We ran MACE-MPA-0+D3(BJ) (machine-learned potential) on AlInSi2Te6 [P312] and found that its Voigt–Reuss–Hill shear modulus is 16.26 GPa, its polycrystalline Young's modulus (Hill) is 42.11 GPa, its elastic stiffness constant C11 is 81.76 GPa, its elastic stiffness constant C12 is 31.43 GPa, its elastic stiffness constant C13 is 13.46 GPa and its elastic stiffness constant C33 is 46.13 GPa.
We ran GGA-PBEsol on Nb3Ru5Ni4 [Pmmm] and found that its Debye temperature from elastic constants is 491.0 K.
When D022 zirconium trialuminide is calculated with r²SCAN, the a-axis length is 3.942 Å, the lattice parameter c is 8.968 Å, the density is 4.102 g/cm^3 and the mean nearest-neighbour (NN) spacing is 2.788 Å. Measurements on ZrAl3 (tetragonal, I4/mmm) find a density of 4.1 g/cm³.
We ran SevenNet-0+D3(BJ) (machine-learned potential) on Hg2SSe3Zn2 [P-42_1m] and found that its V/N is 25.1 Å^3/atom.
When Ba3O4Sn [Amm2] is calculated with SevenNet-0 (machine-learned potential) (remark: without LO-TO splitting), the highest-frequency Γ mode without LO–TO splitting is 433 cm⁻¹.
We ran r²SCAN on ZnTl3AsSe4 [P1] (+1% biaxial strain in the (001) plane, other dimensions held) and found that its strain energy per atom is 1.096 meV per atom and its average in-plane stress (tensile positive) is 0.654 GPa.
We ran GGA-PBEsol on As2O6PdSr [R3m] and found that its bulk modulus K is 67 GPa.
We ran HSE on Co2CuFeGe8La4 [Cm] (-4.5% (001) biaxial strain, out-of-plane dimension fixed) and found that its density of electronic states g(E) within roughly 0.4 eV on either side of the Fermi level is 0.286 states/eV per atom, its strain energy per atom is 60.80 meV per atom and its average in-plane stress (tensile positive) is -12.51 GPa.